Task: estimate the r²SCAN result for a surplus Ru atom in BPSG with three B and two P atoms per 14 Si atoms (cell average, taking the minimum-energy configuration from each cell) (remark: not checked against measurements; the glass is a bond-switching model; inside a band).
Answer: transition level ε(3+/2+) measured from the VBM -0.84 eV

Q: What does DD-RSH-CAM give for Co on C's site in 4H-SiC in P63mc (on the 2a site with 4 Si neighbours at a mean 1.89 Å) (remark: less sure for a partly filled d or f shell; this method missed its lab check)?
A: The transition level ε(3+/2+) measured from the VBM is 0.66 eV, the transition level ε(3+/2+) measured down from the CBM is 2.68 eV, the transition level ε(2+/1+) measured from the VBM is 1.55 eV and the transition level ε(2+/1+) measured down from the CBM is 1.79 eV.